| Compound | Space group | Theory | Result | observed |
|---|---|---|---|---|
| LaIr2SnSb | P4/nmm | r2SCAN | interband ε2 (3 eV) 11; interband ε2 (5 eV) 8.5 | - |
| LiAgTiF6 | No. 163 | r2SCAN shifted to the HSE06 gap | refractive index at long wavelengths 1.61; electronic permittivity 2.60; refractive index at 589 nm 1.65; birefringence at long wavelengths 0.013; birefringence at 589 nm 0.020; Abbe number 25 | - |
| C6H18Cl2N2O2 | P-1 | r2SCAN+rVV10 | elastic constant (C44) 9.6 GPa; elastic constant (C55) 7.8 GPa; elastic constant (C66) 7.3 GPa; elastic constant (C14) 1.3 GPa; elastic constant (C15) 0.6 GPa; elastic constant (C16) -1.5 GPa | - |
| RbSbSeS | No. 2 | r2SCAN+rVV10 | energy above hull 17 meV/atom; cohesive energy 3.18 eV/atom; density 3.96 g/cm³; formation energy with spin-orbit coupling -0.823 eV/atom | - |
| rock-salt GeS | Fm-3m | r2SCAN | shear modulus 54.0 GPa; Young's modulus 128 GPa; Poisson ratio 0.19; density 4.43 g/cm³; hydrostatic bulk modulus 68.1 GPa; universal anisotropy index 0.86 | GeS (alpha-SnS type, Pnma): bulk modulus 40.7 GPa; GeS (amorphous): density 3.31 g/cm³ (red-brown form, specific gravity) |
| MnOs2F12 | No. 2 | HSE06 | sizes of the largest moments within atomic spheres (Mn) 4.24 μB; sizes of the largest moments within atomic spheres (Os) 1.37 μB; sizes of the largest moments within atomic spheres (F) 0.16 μB | - |
| SrAu5In | No. 119 | r2SCAN | colour CIELAB (L*) 86; colour CIELAB (a*) -3; colour CIELAB (b*) 9; colour CIELAB (C*) 9 | - |
| La3Rh2Ag2Si4 | No. 71 | r2SCAN | resistivity times mean free path along worst axis 27.0 ×10⁻¹⁶ Ω m² | - |
| Zr2N | No. 141 | r2SCAN | elastic constant (C11) 312 GPa; elastic constant (C12) 133 GPa; elastic constant (C13) 94.3 GPa; elastic constant (C33) 269 GPa; elastic constant (C44) 105 GPa; elastic constant (C66) 68.2 GPa | - |
| Ni6Sn2Si | No. 189 | r2SCAN | field gradient Vzz (Sn) 12.8 ×10²¹ V/m²; field gradient's asymmetry (Sn) 0.00; field gradient Vzz (Si) -0.25 ×10²¹ V/m²; field gradient's asymmetry (Si) 0.00 | - |
| LaYSc2In4 | No. 166 | r2SCAN | elastic constant (C11) 112 GPa; elastic constant (C12) 44.5 GPa; elastic constant (C13) 30.1 GPa; elastic constant (C33) 125 GPa; elastic constant (C44) 19.8 GPa; elastic constant (C14) -19.4 GPa | - |
| AlThI | No. 164 | HSE06 | computed band gap with spin-orbit coupling 0.00 eV | - |
| Sr2Au4Ga3Si | No. 115 | r2SCAN | field gradient Vzz (Sr) 1.24 ×10²¹ V/m²; field gradient's asymmetry (Sr) 0.60; quadrupole coupling size (Sr) 9.15 MHz; highest NQR line (Sr) 1.48 MHz; field gradient Vzz (Si) -2.40 ×10²¹ V/m²; field gradient's asymmetry (Si) 0.00 | - |
| Sr2Pd2Bi | No. 71 | r2SCAN+rVV10 | quadrupole coupling size (Pd) 214 MHz; highest NQR line (Pd) 62.9 MHz; field gradient Vzz (Bi) -36.5 ×10²¹ V/m²; field gradient's asymmetry (Bi) 0.00; quadrupole coupling size (Bi) 372 MHz; highest NQR line (Bi) 62.0 MHz | - |
| Ba2NpTaO6 | No. 12 | r2SCAN | volume 15.8 Å³/atom | - |
| Fe2Co3Ir4 | C2/m | r2SCAN | field gradient Vzz (Fe) -2.75 ×10²¹ V/m²; field gradient's asymmetry (Fe) 0.05 | - |
| Ag2ZrSn | P4/mmm | r2SCAN | states at the Fermi level per eV per atom of its element (Ag 4d) 0.049; states at the Fermi level per eV per atom of its element (Zr 4d) 0.95; states at the Fermi level per eV per atom of its element (Sn 5s) 0.006; states at the Fermi level per eV per atom of its element (Sn 5p) 0.19 | - |
| Ba6PdP2N | No. 14 | r2SCAN+rVV10 | energy of formation -0.87 eV/atom | - |
| NaAg2Bi3S6 | No. 12 | r2SCAN | electron density of states mass 0.39 m_e; effective density of conduction states at 300 K 6.2e+18 per cm³; distance to the next conduction band 0.40 eV; hole mass 0.54 m_e; hole density of states mass 1.7 m_e; effective density of valence states at 300 K 5.5e+19 per cm³ | - |
| Ti2ON2 | P1 | r2SCAN | mean Bader basin volume (Ti) 7.4 Å³; mean Bader basin volume (O) 12.1 Å³; mean Bader basin volume (N) 12.8 Å³ | - |
| Cu3Al | No. 47 | r2SCAN | nearest neighbours (Cu–Cu) 2.52 Å; nearest neighbours (Cu–Al) 2.54 Å | - |
| CsZnSbSe3 | No. 11 | r2SCAN+rVV10 | computed least direct gap with spin-orbit coupling 1.71 eV | - |
| yttrium pentaborate | No. 14 | r2SCAN | shear modulus 59.0 GPa; Young's modulus 146 GPa; Poisson ratio 0.24; density 3.44 g/cm³; hydrostatic bulk modulus 91.0 GPa; universal anisotropy index 0.85 | - |
| La2Y6Sc | No. 187 | r2SCAN | volume 33.9 Å³/atom | - |